Simulation summary

Fr2Ga2Sb2O (#12) by PBEsol (remark: doubtful: the gap is so narrow that the bands may be inverted) -> hole conductivity effective mass (directional harmonic mean) 1.188 m_e
LiAgIn2Se4 (#82) by PBEsol -> hole conductivity effective mass (directional harmonic mean) 0.377 m_e, Hill shear modulus 13.63 GPa, Hill Young's modulus E_H 36.83 GPa, C11 51.19 GPa, C12 35.12 GPa, C13 36.35 GPa
ordered LiIn0.5Ga0.5Se2 (#82) by TASK -> hole conductivity effective mass (directional harmonic mean) 0.648 m_e
MgZnSnO4 (#74) by PBEsol (remark: doubtful) -> hole conductivity effective mass (directional harmonic mean) 1.593 m_e